Simulation summary

Calculations on MgCaLiNaBr6 (R3) with sX-LDA (remark: doubtful: it includes the strain energy of another functional's geometry) yield an energy of mixing from Li2CaMgBr6 and Na2CaMgBr6 in the R3 structure of 8.429 meV/atom.